DFT results

Crystal & Space group & Case & Functional & Remark & Result & experiment \\
\hline
ordered La$_{3}$Ga$_{0.75}$Al$_{0.25}$ & P4/mmm & - & DFT (PBEsol) & - & atomic volume 28.5 A^3/atom & - \\
Pd$_{2}$InPb$_{3}$ & Fmm2 & - & r2SCAN meta-GGA & - & atomic volume 22.8 A^3/atom & - \\
Ba$_{3}$AsClBr$_{2}$ & P4/mmm & in the Sr$_{3}$AsClBr$_{2}$ lattice & HSE06 hybrid DFT & - & calculated lowest direct band-gap energy E$_{dir}$ 1.062 eV & - \\
ordered MgSn$_{0.5}$Si$_{0.5}$N$_{2}$ & I$\bar{4}$ & - & r2SCAN meta-GGA & without LO-TO splitting & ω$_{max}$(Γ) 787 cm^-1 & - \\
C$_{10}$H$_{10}$Au$_{2}$Cl$_{2}$N$_{2}$S$_{2}$ & P$\bar{1}$ & - & r²SCAN+D3(BJ) & - & formation energy -0.09 eV atom⁻¹ & - \\
Fe$_{3}$Ru$_{2}$Pt$_{4}$Ni$_{3}$ & P2/m & - & HSE06 hybrid DFT & not the ground state & calculated bandgap energy 0.00 eV & - \\
SnSi$_{5}$Ge$_{6}$ & C222 & - & GFN1-xTB (tight binding) & - & calculated bandgap energy 0.39 eV & - \\
orthorhombic tungstic oxide & Pbcn & +1.2% uniaxial strain parallel to [001] & HSE06 hybrid DFT & - & unit cell dimension a 7.409 Å; lattice constant b 7.812 Å; unit cell dimension c 7.647 Å; ρ$_{calc}$ 6.958 g/cm3; average nearest-neighbour interatomic distance 1.781 Å; shortest W nearest-neighbour distance 1.746 Å & unstrained WO3 (orthorhombic, Pbcn): density 7160 kg/m³ (298 K) \\
COSe & R3m & +4.5% (10$\bar{1}$0) biaxial strain, out-of-plane dimension fixed & r²SCAN+D3(BJ) & - & energy relative to the unstrained structure 4.686 meV atom⁻¹; avg. in-plane stress (+ = tension) 0.585 GPa & - \\
HfSn$_{2}$GeO$_{8}$ & Cmmm & - & DFT (PBEsol) & - & aggregate shear-wave velocity V$_{S}$ 3.689 km/s; Debye characteristic temperature from elastic data 542.2 K & - \\
Pd$_{4}$In$_{3}$Sn$_{3}$ & P$\bar{1}$ & - & PET-OMat-S (machine-learned potential) & - & formation energy -0.41 eV atom⁻¹ & - \\
GaVO4 & C2/m & - & OFR2 & doubtful: it includes the strain energy of another functional's geometry & formation energy -2.20 eV atom⁻¹ & - \\
ordered Ba$_{0.5}$Sr$_{0.5}$S$_{0.5}$Te$_{0.5}$ & R3m & - & DFT (PBEsol) & - & elastic constant C$_{13}$ 29.47 GPa; elastic constant C$_{33}$ 63.58 GPa; elastic constant C$_{44}$ 32.58 GPa; isotropic Poisson ratio (VRH) 0.257; isotropic aggregate V$_{P}$ 3.887 km/s; aggregate shear-wave velocity V$_{S}$ 2.224 km/s & - \\
UCoGa$_{5}$ & P4/mmm & +3% uniaxial strain parallel to [001] & r2SCAN meta-GGA & - & average lateral strain -0.773 % & - \\
Pb2MnWO6 & C2/m & - & r2SCAN meta-GGA & - & net magnetization 0.50 μB per atom & - \\
Zr$_{8}$CoPd$_{3}$ & P4/mmm & in the Ti$_{8}$CoPd$_{3}$ lattice & r2SCAN meta-GGA & - & electronic density of states near the Fermi level (within about 0.4 eV) 0.652 states/eV per atom & - \\
ordered AgIn$_{0.5}$Ga$_{0.5}$O$_{2}$ & P312 & - & MACE-MPA-0 (machine-learned potential) & - & compression modulus 114 GPa & - \\
Pb2HgS2Te & Cm & - & DFT (PBEsol) & - & ⟨d$_{NN}$⟩ (Pb site, 4-fold coordination) 2.974 Å & - \\
ordered Cu$_{2}$HgSi$_{0.5}$Ge$_{0.5}$S$_{4}$ & Amm2 & - & DFT (PBEsol) & doubtful: the gap is so narrow that the bands may be inverted & hole effective mass m$_{h}$* harmonically averaged over directions 0.194 m_0 & - \\
LuPd$_{3}$Au & P$\bar{1}$ & - & r²SCAN-L & doubtful: it includes the strain energy of another functional's geometry & formation energy -0.63 eV atom⁻¹ & - \\
Ba2EuSb2 & P-3m1 & - & PET-OMat-S (machine-learned potential) & - & formation energy -0.96 eV atom⁻¹ & - \\
C$_{18}$H$_{12}$F$_{4}$ & P$\bar{1}$ & +2% strain along [010], no Poisson relaxation & rVV10 & - & energy relative to the unstrained structure 0.172 meV atom⁻¹; σ$_{uniaxial}$ (tensile > 0) 0.364 GPa & - \\
Al6AsN5 & P31m & - & r2SCAN meta-GGA & - & electron effective mass 0.28 m_0 & - \\
cyanobenzene & Pc & - & r²SCAN+D3(BJ) & doubtful & hole effective mass m$_{h}$* harmonically averaged over directions 5.827 m_0 & - \\
C$_{3}$H$_{5}$AuClN & P2$_{1}$/m & - & r²SCAN+D3(BJ) & - & calculated bandgap energy 3.75 eV & - \\
ordered In$_{0.125}$Ga$_{0.875}$Te$_{0.25}$Se$_{0.75}$ & P3m1 & at 2 gigapascals & rev-vdW-DF2 & - & atomic volume 25.4 A^3/atom & - \\
YPtSn & F$\bar{4}$3m & - & DFT-LDA & - & lowest Γ-point phonon frequency excluding acoustic modes (imaginary reported as negative) 115.3 cm^-1 & - \\
MnFe3Co3Pt & P4mm & - & TM & not the ground state & net magnetization 2.01 μB per atom & - \\
Sr$_{2}$TeSeV$_{4}$O$_{16}$ & C2/m & at 6 gigapascals & DFT (PBEsol) & - & hole effective mass m$_{h}$* harmonically averaged over directions 1.790 m_0 & - \\
In$_{3}$Ga$_{4}$P$_{4}$As$_{3}$ & R3m & ε$_{biax}$ = -1.5% in the (0001) plane & HSE06 hybrid DFT & doubtful: the cell may not be fully relaxed & calculated bandgap energy 1.02 eV & - \\
CoCu$_{2}$ & P$\bar{3}$m1 & ε$_{biax}$ = +3% in the (0001) plane & mBEEF & doubtful: the run may have ended in a false, metastable or unconverged electronic or spin state & net magnetization 0.57 μB per atom & - \\
GeClBr & C2/m & - & TASK & - & electron effective mass 0.58 m_0 & - \\